Calculated properties

Within scalar-relativistic r2SCAN, an isolated pair of neutral Kr and Ag atoms (lowest electronic state found, spin-unrestricted) (remark: spin-contaminated, so the true ground state's may differ) is found to have a net number of unpaired electrons at 0.4 Å of 1.

The reaction Si-Si + HF → Si-F + H-Si of one molecule with one Si-Si bond in amorphous SiO_x network with stoichiometry x = 1.5 (represented by Si44O66) (at one 2.42 Å bond picked for a low transition state, with the attacked Si bonded to 2 O and 2 Si, and the leaving Si to 2 O and 2 Si at angles of 101°, 105° and 125° to the bond) was studied in r2SCAN+rVV10 (remark: this method missed its lab check on reaction energies; the glass is a bond-switching model), where its Gibbs free energy of reaction at 25 °C with each gas at 1 bar equals -1.39 eV, its Gibbs free energy of reaction at 400 °C with each gas at 1 bar equals -0.81 eV and its Gibbs free energy of reaction at 900 °C with each gas at 1 bar equals -0.05 eV.

Within rev-vdW-DF2//r2SCAN+rVV10, borazine adsorbed on α-cristobalite SiO2(101) with 4.9 single silanols per nm² (coverage 0.61 per nm², intact) (remark: the same calculation in r2SCAN+rVV10 missed its lab check) is found to have a binding energy to the surface (negative if bound) of -0.49 eV.

V_O near the a-Al2O3/a-InGa3Zn2O8 interface (4.9 Å into the amorphous InGa3Zn2O8 from interface 1, total charge 0, reaction: the O vacancy + H2 → 2 H on its cations) was studied in RPBE (remark: one path at one site in one model; not checked against measurements), where its forward activation energy equals 1.00 eV, its backward barrier equals 1.06 eV and its energy difference between final and initial states, E_f − E_i equals -0.06 eV.

gaseous RuCpH (name: (cyclopentadienyl)hydridoruthenium) was studied in binary-encounter-Bethe (BEB) theory on Hartree-Fock orbitals with an ωB97M-V threshold (remark: not checked against measurements; Hartree-Fock's electronic state may differ from DFT's), where its total cross section for ionization by electron impact at 50 eV equals 16.2 Å², its total cross section for ionization by electron impact at 70 eV equals 17.0 Å², its total cross section for ionization by electron impact at 100 eV equals 16.5 Å², its total cross section for ionization by electron impact at 200 eV equals 13.2 Å², its total cross section for ionization by electron impact at 500 eV equals 7.81 Å² and its total cross section for ionization by electron impact at 1000 eV equals 4.75 Å².

Within r2SCAN+rVV10, the reaction CH3* + H* → CH4(g) (recombinative desorption) at two neighbouring top atoms (N-CH3 and N-H) on otherwise H-covered GaN(000-1) (H on three top atoms in four, 1.05 nm² cell) (remark: this method missed its lab check on barriers; a higher saddle may lie on the way; a spin crossing wasn't calculated; its electronic state is in doubt; the saddle covers only part of the step) is found to have a reverse barrier from the adsorbed products of 0.41 eV.

Within ωB97M-V//ωB97X-D3(BJ), gaseous SnCl2(NCO) (name: dichloro(isocyanato)tin) (remark: not checked against measurements) is found to have an adiabatic IE of 8.62 eV.

A Zn atom (bonded to 4 O; 3.65 Å from the defect) (the higher in shift of 2 such) at an O vacancy holding two H (charge +2; as one H on metal and a hydroxyl; the missing O was bonded to 2 Ga and 2 Zn; nearest metals Ga at 1.8 Å, Zn at 2.6 Å, Zn at 2.9 Å, Ga at 3.0 Å and Zn at 3.1 Å) in a-Ga-Zn-O (cation ratio Ga:Zn = 1:1) was studied in r2SCAN (remark: not checked against measurements; a learned potential made the glass; without the cell's charged background, about 0.2 eV higher per unit of positive charge; with the core hole its sign may differ), where its initial-state Zn 1s core-level binding energy shift relative to the Zn average in the defect-free film equals 0.14 eV and its Zn 1s BE shift (initial state only, same atom, defective minus pristine) equals -0.08 eV.

The initial uptake of tricarbonyl(trimethylenemethane)ruthenium after the inhibitor butylamine (100 Pa; a layer with a one-molecule gap in each cell wherever it stays) on bare TiN(100) versus amorphous SiO2 with 4.1 OH per nm² (precursor at 10 Pa) was studied in transition-state theory on optB88-vdW//r2SCAN+rVV10 (no better than guessing on published processes) (remark: r2SCAN+rVV10 missed its lab check on sticking probabilities; first steps on ideal surfaces, not a film's selectivity; one patch of a glass that a learned potential made; the reference surface relaxed to a lower form; the slab has a lower form; this approach missed its lab check on selectivity; uptake on TiN(100) is rough), where its decimal log of the ratio of uptake rates on TiN(100) and on SiO2 at 150 °C equals -20.8.

Within HSE06 on r2SCAN geometries (VASP), interstitial Cu at the I3 (T2) stacking fault on (0001) in silicon (Si) (P63/mmc, #194) (charge +1) (remark: not checked against measurements) is found to have a segregation energy E_seg for the most favourable site at or adjacent to the fault (negative for binding) of -0.105 eV.

An inhibitor layer of aniline (bound by aniline → C6H6N* + H*) on clean, unfunctionalized surface of amorphous HfO2 (1.19 nm² cell) was studied in optB88-vdW//r2SCAN+rVV10 (remark: r2SCAN+rVV10 missed its lab check on layers' densities and losses; one patch of a glass that a learned potential made), where its reaction energy per newly adsorbed molecule as the surface density rises from 0 to 0.8 molecules/nm² equals -1.86 eV, its reaction energy per newly adsorbed molecule as the surface density rises from 0.8 to 1.7 molecules/nm² equals -2.07 eV and its reaction energy per newly adsorbed molecule as the surface density rises from 1.7 to 2.5 molecules/nm² equals -0.97 eV.

Within transition-state theory on r2SCAN+rVV10, dichlorobis(cyclopentadienyl)hafnium adsorbed on (0001) surface of β-Si3N4 with 6.0 OH and 6.0 NH groups per square nanometre (1.50 nm² cell) (remark: not checked against measurements; the slab has a lower form) is found to have an Arrhenius activation energy E_a,des for desorption of the intact molecule, T = 250 °C of 0.67 eV, a lg(A/s⁻¹) for desorption of the undissociated molecule, T = 250 °C of 17.8, a log10 of the first-order rate constant for molecular desorption in s⁻¹ at 150 °C of 9.8, a log10 of the first-order rate constant for molecular desorption in s⁻¹ at 250 °C of 11.3, a log10 of the first-order rate constant for molecular desorption in s⁻¹ at 350 °C of 12.3 and a log10 of the first-order rate constant for molecular desorption in s⁻¹ at 450 °C of 13.0.

Within LDA, polar orthorhombic (Pca21) ZrO2 ((101) film at -3% biaxial strain) (remark: not checked against measurements) is found to have a lattice parameter a of 5.218 Å, a lattice constant b of 4.866 Å and a c lattice parameter of 5.020 Å.

the gas-phase ion-pair formation e⁻ + Sn(NEtMe) → Sn⁻ + NEtMe⁺ (rearranged) + e⁻ was studied in PBE0-D3(BJ)//ωB97X-D3(BJ) (remark: not checked against measurements), where its thermochemical reaction threshold ΔE(0 K) equals 6.44 eV.

Within r2SCAN, the stacking fault (2,3) on (0001) in SiC (P63mc) (6H polytype, Zhdanov numbers counted towards the Si face, repeated every 43 Å) (remark: not checked against measurements) is found to have a theoretical band-gap shrinkage of 0.027 eV, a valence band maximum relative to that of the perfect crystal of 0.004 eV and an E_CBM − E_CBM(perfect crystal) of -0.023 eV.

Within rev-vdW-DF2//r2SCAN+rVV10, tetrakis(dimethylamido)zirconium adsorbed on a full inhibitor layer of bis(dimethylamino)dimethylsilane (bound by SiMe2(NMe2)2 → SiC4H12N* + C2H6N*; 1.3 per nm²), less one molecule per cell, on bare W(110) (1.48 nm² cell) (remark: not checked against measurements; its electronic state is in doubt) is found to have an adsorption energy of the intact molecule, negative when bound of -2.06 eV.

Within r2SCAN with HSE06 band edges, an interstitial Ru atom (Ru_i) in zinc blende aluminum arsenide (F-43m, #216) (remark: a lower state may be missing; such peaks were too low in GaN) is found to have a luminescence band maximum for radiative capture of an electron by the defect with charge +1 of 0.83 eV.

diffusion of the Co self-interstitial along the coincidence interface of Si-terminated CoSi2(111) with β-Si3N4(0001) (matched at 4:1 surface cells, rotated by 0°, Si3N4 strained by -1.2% and -1.2%) was studied in r2SCAN (remark: this method missed its lab check; an idealized interface; not relaxed in its magnetic state), where its migration energy barrier in the [-101] direction equals 2.50 eV, its migration energy barrier in the [1-21] direction equals 2.50 eV, its minimum migration barrier over directions, relative to the bulk value equals -0.20 eV and its migration barrier in the easiest direction minus the bulk's, plus the segregation energy equals -0.01 eV.

As on In's site in bixbyite In2O3 (Ia-3) (S6-symmetric In site, charge +2, no free-carrier scattering, 1e20 defects/cm³) was studied in PBEsol (partly with r2SCAN force constants) + T-matrix and Boltzmann transport (remark: the same calculation in r2SCAN missed its lab check on dopants that give free carriers; the defect's scattering is probably a little low), where its phonon thermal conductivity at 300 K with defect-induced force-constant changes but no mass difference equals 11.9 W m⁻¹ K⁻¹.

An interstitial H atom (H_i) in scandium trialuminide (Al3Sc) (Pm-3m, #221) (most stable site, H next to 2 Al and 2 Sc) was studied in r2SCAN, where its Bader charge on H equals -1.08 e and its H Bader volume equals 7.6 Å3.

Within r2SCAN on HSE06 geometries, the C-vacancy pair (C_Al–v_Al) in α-alumina (charge +1, spin 3/2, about C1 symmetry, nucleus: O with 3 Al at 1.87 to 1.94 Å, 5.13 Å from the atom with the most spin, mean of 2 alike) (remark: a state with opposed spins is lower; the ground state is unsure) is found to have a ¹⁷O NQCC of -11.2 MHz and a net unpaired spin inside the atomic Voronoi polyhedron of 0.685 electrons.

Within r2SCAN-D4//ωB97X-D3(BJ), the gas-phase dissociation WF6(NMe3) → WF6 + NMe3 (remark: not checked against measurements) is found to have an energy required to break the bond at T = 0 K of 0.48 eV.

Within scalar-relativistic r2SCAN, a pair of neutral Be and In atoms in vacuum (lowest electronic state found, spin-unrestricted) is found to have an expectation value of the S² operator with the atoms 0.4 Å apart of 0.76, an expectation value of the S² operator with the atoms 0.45 Å apart of 0.76, an expectation value of the S² operator with the atoms 0.5 Å apart of 0.76, an expectation value of the S² operator with the atoms 0.6 Å apart of 3.76, an expectation value of the S² operator with the atoms 0.7 Å apart of 3.76 and an expectation value of the S² operator with the atoms 0.8 Å apart of 3.75.

the reaction H2O* → OH* + H* on Mo(110) precovered with 2.3 (Cp) per nm² (1.75 nm² cell) was studied in optB88-vdW//rev-vdW-DF2 (remark: the same calculation in rev-vdW-DF2 missed its lab check on clean surfaces' barriers; any barrier to entering the layer is left out), where its transition-state energy relative to the gas-phase reactant equals -0.26 eV.